Calculated properties

## zinc-blende ZnS, B_{i}, minimum-energy geometry along the jump path
r2SCAN meta-GGA results
remark: a rival form or path lies close; not checked against measurements
lowest of the three principal elastic dipole components, charge +3, Fermi level pinned to the VBM (positive = lattice dilation): 18.7 eV
middle principal elastic dipole moment at charge +3, Fermi level at VBM (sign convention: positive expands the crystal): 18.7 eV
elastic dipole tensor, max. principal value (q = +3, EF at VBM, > 0 for expansion): 21.4 eV

## Cl on O's site in amorphous In-Zn oxide (In:Zn = 2:1), Fermi level at the conduction band minimum, against ½Cl2 and ½O2
DD-PBE0 results
remark: a learned potential made the glass; not checked against measurements; some sites trap no further electrons
σ of the defect formation energy E^f over all sampled sites for q = +1: 0.44 eV

## a-InGaO (In:Ga = 3:1), In atom (with a share of the trapped electrons; neighbours O at 2.07, 2.10, 2.11 and 2.54 Å; nearest metal Ga at 2.67 Å; 1.87 Å from the defect) at an O vacancy holding one H (charge -1; as H on metal; the missing O was bonded to 3 In and 1 Ga; nearest metals Ga at 1.7 Å, In at 1.9 Å, In at 2.4 Å, In at 2.5 Å and In at 3.6 Å)
HSE06 on r²SCAN geometries results
remark: such values missed their lab check, which had only other elements; a learned potential made the glass; it may ionize in a larger cell; metals trap two of the electrons, and in HSE06 such forms are almost never as stable as charge +1
¹¹⁵In quadrupolar coupling constant C_Q: 298 MHz
electric field gradient asymmetry parameter: 0.56

## SiH3N(CH3)2 adsorbed on Si-terminated NbSi2(10-12) precovered with 5.2 I per nm², 1.53 nm² cell
RPBE//rev-vdW-DF2 results
remark: the same calculation in rev-vdW-DF2 missed its lab check on clean surfaces; an adsorbed state may be short-lived; it may split as it lands; it binds differently on the clean surface
coverage-induced change in adsorption energy from the clean surface (positive if weaker): 1.51 eV

## hydroxylated wurtzite ZnO(10-10), with 3.0 terminal OH, 3.0 bridging OH and 3.0 H2O per nm², reaction O-H* + MoO2Cl2 → O-MoO2Cl* + HCl (first ligand exchange), A_cell = 1.34 nm²
r²SCAN+rVV10 results
remark: other bonds change too
ZPE contribution to Ea (from the adsorbed state): -0.16 eV
ZPE contribution to the barrier height measured from the separated reactants: -0.13 eV
zero-point energy correction to the reaction energy (separated reactants to separated products): -0.14 eV

## low-cristobalite SiO2(101) carrying 4.9 single silanol (≡Si–OH) sites per nm², etch step (*NH)2(*O)SiF + HF(g) + H2O(g) → (*NH)2SiF2 + *OH + H2O(g) (HF breaking the Si-O back bond, with H2O as the proton's relay; NH in place of two of the site's O neighbours), A_cell = 1.63 nm²
HSE06-D3(BJ)//r²SCAN+rVV10 results
remark: r2SCAN+rVV10 missed its lab check on barriers; a lower path may exist
E_act (adsorbed reactants → TS): 1.99 eV
ΔE‡ measured from the separated reactants: 0.77 eV
reverse activation energy relative to the adsorbed products: 1.49 eV

## anion-site As-doped (4.17%) layered hexagonal GaN, constrained flat, variable-cell relaxation to zero stress, Ga48N46As2 supercell
HSE06 on r²SCAN+rVV10 geometries results
remark: this method missed its lab check
computed energy gap (counting any defect levels): 2.24 eV

## HfZrO4 (HZO) (No. 7), H_{i}-Y_{Zr} complex, polar orthorhombic phase, Hf and Zr in alternate (001) planes, charge -1, spin 1/2, about C1 symmetry, nucleus: Y with 7 O at 2.15 to 2.36 Å and 1 H at 2.69 Å, part of the defect, 5.09 Å from the atom with the most spin
HSE06 hybrid DFT results
remark: hardly checked against measurements for such a metal; this charge is never the stable one; the isotropic part lacks core polarization
isotropic hyperfine constant a of yttrium-89: 0.80 MHz
anisotropic ⁸⁹Y hyperfine parameter b (A∥ = a + 2b): -0.10 MHz

## RhSi (rhodium silicide) (No. 62), freestanding nanowire (growth direction [100], diameter 0.79 nm), 20-atom Rh10Si10 repeat unit
PBEsol on rescaled r²SCAN geometries results
remark: partly reconstructed from the ideal cut
smearing-broadened DOS(EF) for an in-gap Fermi level: 0.114 states/(eV atom)

## Zr–O scission reaction between HF and a water-solvated zirconium silicate cluster (Zr(OSiH3)2(OH)-OSiH3), with 3 extra explicit water molecules and 1 M etchant, route where the new group first attaches to the metal
PBE0-D3(BJ)/SMD//B3LYP-D4 results
remark: this method missed its lab check; includes the metal's uptake of water; the metal may hold too few waters; forms with a further bridge, which can be much lower, were left out
reactant-complex free energy at 25 °C, referenced to the free reactants: -35.6 kJ/mol
Gibbs energy of activation Δ‡G for TS1 measured from the isolated reactants (formation of the Zr-F bond, 25 °C): 13.1 kJ/mol
Gibbs free energy of the first intermediate (bond intact, new non-water ligand on the metal) relative to the separated reactants at 25 °C: -54.9 kJ/mol
free energy of the second transition state (2 hydrogen transfers) with respect to the isolated reactants at 25 °C: -26.6 kJ/mol
Gibbs free energy change at 25 °C from the separated reactants to the second intermediate, with the bond intact and a new non-water ligand on the metal center: -30.5 kJ/mol
ΔG(separated reactants → Zr-O cleavage TS3) at 25 °C: -7.7 kJ/mol

## 4H-SiC (P63mc), C on Si's site next to Ga on Si's site, 4H polytype, charge -1, Cs symmetry, local vibrational mode: the highest of 4, mostly of atoms other than the defect's C, in a phonon gap
r2SCAN meta-GGA results
weight in the mode's kinetic energy distribution (KED) of a single C at 1.69 Å from the defect C, highest of 3 such atoms: 0.18
fraction of the mode's kinetic energy on one C atom 1.62 Å from the defect C atom: 0.14
mode kinetic energy fraction on the 2nd largest contributor of the 3 C neighbors 1.69 Å from the defect's C: 0.11
fraction of the mode's kinetic energy on one C atom 1.69 Å from the defect C (3rd largest among 3 such atoms): 0.08
modal KE fraction (nearby C, higher value of 2): 0.08
mode kinetic energy fraction on the smaller contributor of 2 nearby C atoms: 0.06

## single iron adatom supported on monolayer SnS2 in the 1T phase, including reactions with the surface
GGA-PBEsol results
remark: the same calculation in r2SCAN+rVV10 missed its lab check; it reacts with the surface, and a lower structure may well be missing
binding energy relative to the free atom (positive = bound): 4.68 eV

## Si28B6P4O75 model of BPSG with three B and two P for every 14 Si, reaction P=O + H2 → P(H)-OH of one molecule with one P=O bond, lowest of all such bonds tested
r²SCAN+rVV10 results
remark: this method missed its lab check on reaction energies; the glass is a bond-switching model
net reaction energy E_rxn (reference: molecule in vacuum and empty glass matrix, negative values favorable): 0.29 eV

## bare Pd(111), surface Pd atom (bonded to 9 Pd, and to Si of the adsorbate; 0.1 Å above the adsorbate-free surface's top heavy atom; one of 3 alike) beside reacted SiCl4 (split into Cl3Si (on Pd) and Cl (on Pd)), coverage 0.95 per nm²
r²SCAN+rVV10 results
remark: other products may be lower
length of the shortest palladium–palladium bond: 2.72 Å
longest Pd–Pd bond length: 2.81 Å
Pd(surface)-Si(adsorbate) bond distance: 2.44 Å

## CHCHCHCHC on a C54 TiSi2(131) surface terminated by both Si and Ti atoms (indexed with a < b < c)
rev-vdW-DF2 results
nearest-neighbour C_ads–Si_surf distance: 1.85 Å
nearest-neighbour C_ads–Ti_surf distance: 2.19 Å
nearest-neighbour H_ads–Ti_surf distance: 1.99 Å
length of the longest C-C bond within the adsorbed species: 1.45 Å
maximum C-H bond length within the adsorbate: 1.13 Å

## low-density amorphous InGaZnO4 (5.24 g/cm³), O atom (bonded to 2 In and 1 Ga; to 3 In and 1 Ga without the defect; 3.14 Å from the defect) at an O vacancy with one H 3.1 Å away (charge -1; as H on metal; the missing O was bonded to 1 In, 2 Ga and 1 Zn; the metals nearest to the vacant site are Zn at 1.6 Å, In at 2.0 Å, Ga at 2.3 Å, In at 3.2 Å and Ga at 3.4 Å)
LAK on r²SCAN geometries results
remark: such values missed their lab check; a learned potential made the glass; it may ionize in a larger cell; metals trap two of the electrons, and in HSE06 such forms are almost never as stable as charge +1
NQCC C_Q for ¹⁷O: 4.21 MHz

## the gas-phase protolysis NiCp(NO) + HCOOH → Ni(HCOO)(NO) + CpH
transition-state theory with Eckart tunneling on ωB97M-V//ωB97X-D3(BJ) results
remark: this method missed its lab check on rates; spin-contaminated; part of the path wasn't followed, so the barrier may be higher
base-10 logarithm of the limiting high-pressure rate constant k∞ in cm³ molecule⁻¹ s⁻¹ at 100 °C: -23.4
base-10 logarithm of the limiting high-pressure rate constant k∞ in cm³ molecule⁻¹ s⁻¹ at 200 °C: -21.3
base-10 logarithm of the limiting high-pressure rate constant k∞ in cm³ molecule⁻¹ s⁻¹ at 300 °C: -19.8
base-10 logarithm of the limiting high-pressure rate constant k∞ in cm³ molecule⁻¹ s⁻¹ at 400 °C: -18.8

## (100) surface of δ-ZnCl2, reaction Zn(Me2amd)2* → Zn vacancy + Zn(Me2amd)2(g) (Me2amd = N,N'-dimethylacetamidinate) at a top Zn atom (originally bonded to 4 Cl), 1.82 nm² slab cell
HSE06-D3(BJ)//r²SCAN+rVV10 results
remark: not checked against measurements; a state may be metastable
E_des of the etch product: 2.69 eV

## (111) face of bare rhodium, ordered monolayer of the amine C10H6F17N (R-NH2 → RNH2*, R = 1H,1H,2H,2H-perfluorodecyl), 3.22 molecules per square nanometre, with 2 in the computational cell
BEEF-vdW on rev-vdW-DF2 geometries results
remark: not checked against measurements
ΔE_rxn per molecule (vs uncoated surface + gas, negative if favourable): -1.56 eV
φ (uncoated substrate): 5.36 eV

## Ru2Al3 intermetallic (No. 139), Ge_{Ru}
r2SCAN meta-GGA results
local magnetic moment on Ge: 0 μ_B
trace of the relaxation volume tensor: 5.2 Å³
closest Ge-Al contact: 2.67 Å
closest Ge-Ru contact: 2.75 Å

## tetragonal strontium titanate (No. 140), Ag_{Ti}, charge -1, spin 1, about C1 symmetry, nucleus: Ti with 6 O at 1.84 to 2.06 Å, 3.9 Å from the atom with the most spin, mean of 3 alike
DD-PBE0 on HSE06 geometries results
remark: not checked against measurements; some of the distortion may be the host's own
CQ(⁴⁷Ti): -15.0 MHz

## β-Si3N4(0001) surface terminated with 6.0 NH2 and 6.0 NH per nm², band of the N-H stretch of hydrogen-bonded NH2 bonded to Hf and Si (one mode per cell) at the reacting site after the step N-H* + HfBr4 → N-HfBr3* + HBr, 1.5 nm² per periodic cell
r²SCAN+rVV10 results
remark: such values missed their lab check in r2SCAN+rVV10; the product may have lower forms
harmonic vibrational frequency: 3231 cm^-1
harmonic frequency of the deuterated isotopologue (D replacing H): 2347 cm^-1

## an O vacancy with added 2 F near the interface of HfO2/SiO2 on Si(001) (model 2), 0.0 Å into the Si from interface 1, the upper (001) face of Si against SiO2
r2SCAN meta-GGA results
remark: one site in one model; shallow levels aren't counted
thermodynamically stable charge state across the entire band gap of Si: 0.00 e

## Co-doped (21-31) twin boundary in hcp Ru, on Ru sites, solute coverage 3.21 atoms/nm²
PBEsol + Landauer transport results
remark: the same calculation in r2SCAN missed its lab check on pure metals' clean boundaries; what a magnetic solute adds depends strongly on the functional; the functionals differ on the solute's moment; may not be converged; its magnetic state is unsure
change in specific resistance relative to the clean grain boundary: -0.001 fΩ m²
AR: 0.766 fΩ m²
1 − T̄ (T̄ = mean electron transmission probability): 53.6 %
Landauer conductance per unit area: 0.6995 ×10¹⁵ S/m²

## bixbyite In2O3 (Ia-3), Hf on In's site next to Mg on In's site, charge +1, spin 1/2, on the In site with 6 O at a mean 2.18 Å and the In site with 6 O at a mean 2.19 Å, about C1 symmetry, nucleus: Mg with 6 O at 2.12 to 2.20 Å, part of the defect, 2.18 Å from the atom with the most spin
PBEsol on HSE06 geometries results
remark: the isotropic part lacks core polarization
isotropic part of the ²⁵Mg hyperfine tensor: 1.78 MHz
²⁵Mg axial hyperfine parameter b (A∥ = a + 2b): -0.15 MHz

## amorphous Ga-Zn oxide (Ga:Zn = 5:1), O atom (bonded to 3 Ga; 2.87 Å from the defect) at two interstitial H from a split H2 (charge 0; as one H on metal and a hydroxyl; the metals nearest to either H are Ga at 1.6 Å, Ga at 2.4 Å, Ga at 2.5 Å, Zn at 2.8 Å and Ga at 3.0 Å)
r2SCAN meta-GGA results
remark: such values missed their lab check; a learned potential made the glass
NQCC C_Q for ¹⁷O: 5.13 MHz
electric field gradient asymmetry parameter: 0.12

## nonpolar orthorhombic Pbcn Hf0.5Zr0.5O2 co-doped with 6.25% La on the cation sublattice and 3.12% Cl on the anion sublattice, stress-free, Hf15Zr15La2O62Cl2 SQS supercell, one configuration
HSE06 on r²SCAN+rVV10 geometries results
remark: not checked against measurements
energy relative to the polar orthorhombic Pca2_1 phase: -13.0 meV per formula unit

## the reaction CH3OH* → CH2OH* + H* on Mo(110) precovered with 2.3 (EtCp) per nm², 1.75 nm² cell
harmonic transition-state theory on RPBE//rev-vdW-DF2 results
remark: the reactant is unbound in this method, so this means little
log10 of the forward rate constant in s⁻¹ at 200 °C: 1.2
log10 of the forward rate constant in s⁻¹ at 300 °C: 3.0
log10 of the forward rate constant in s⁻¹ at 400 °C: 4.2

## clean rutile SnO2(110), surface Sn atom (bonded to 5 O, and to N of the adsorbate; 1.3 Å below the adsorbate-free surface's top heavy atom) beside reacted HfCp(NMe2)3 (split into C9H17HfN2 (on O) and C2H6N (on Sn)), adsorbed at a surface density of 0.78 × 10¹⁴ per cm²
r²SCAN on r²SCAN+rVV10 geometries results
remark: other products may be lower
ground-state q_Bader(Sn): 2.44 e
Bader atomic charge q(Sn) in the core-hole final state, hole charge counted: 2.69 e

## hydroxylated anatase TiO2 (001) facet with 4.7 singly coordinated OH groups per nm², adsorbed product of the step OH* + MeOH → OMe* + H2O, adsorbed at a surface density of 0.78 × 10¹⁴ per cm²
r²SCAN on r²SCAN+rVV10 geometries results
remark: the real surface's full reconstruction is left out; the product may have lower forms
change in the vacuum energy level from the adsorbate-free to the adsorbate-covered surface: -0.13 eV

## PtAl2 (platinum dialuminide) (No. 225), F bound to the Pt vacancy, fluorine with 2 Al in its first coordination shell
PBEsol on rescaled r²SCAN geometries results
remark: not checked against measurements; the lowest interstitial has a host atom off its site, which may take a high barrier to reach; in the undisturbed crystal it would dissolve less, bind to vacancies more strongly and perhaps move faster
binding energy Eb between the vacancy and the F interstitial (zero-point vibrations omitted, positive if binding is favourable): 1.57 eV
Eb(F–vacancy) for interstitial F (positive = bound, incl. r²SCAN ZPE): 1.57 eV

## 3C-SiC (F-43m) containing 3.0×10²¹ cm⁻³ of substitutional Ti_Si (6.25% of the Si sublattice), without spin-orbit coupling, periodic arrangement of neutral dopant atoms, undoped bulk r2SCAN cell dimensions
LAK on r²SCAN geometries results
remark: not checked against measurements
average energy of the second-lowest Ti d state in the conduction band above the valence-band edge: 4.68 eV
onset of the second-lowest Ti d-derived conduction-band level above the VBM: 4.43 eV
upper edge of the second-lowest Ti d resonance in the conduction band relative to the VBM: 4.99 eV
occupation of the second Ti d level from the bottom within the conduction band: 0.0 %
share on Ti of the second-lowest Ti d level in the conduction band: 48 %